Calculated properties

gadolinium aluminum niobium oxide (GdAlNb2O6) (C2/m) was studied in HSE06, on the structure from r2SCAN, where its high-frequency dielectric constant (HSE06) equals 6.35.

Within r2SCAN meta-GGA, intermetallic Zr2CuZn (Fm-3m) is found to have a ΔHf of -0.18 eV per atom.

Within r2SCAN meta-GGA, a (113) slab of niobium iridium silicide (Nb6IrSi) (P-4m2) is found to have a specific surface energy of 2.53 J m-2.

NiZr(BO3)2 (R-3) was studied in r2SCAN meta-GGA, where its computed electronic band gap equals 3.14 eV.